First-principles data

cesium potassium palladium hydride CsKPdH6 [F-43m, no. 216]; SCAN+rVV10; mixing enthalpy with respect to Fm-3m K2PdH6 and Fm-3m Cs2PdH6: 22.31 meV per atom
Ga6AlAs5Sb2 [I-4m2, no. 119]; PBEsol0; theoretical maximum gap around the Fermi energy: 1.513 eV; theoretical energy separation between the highest filled and lowest empty states: 1.513 eV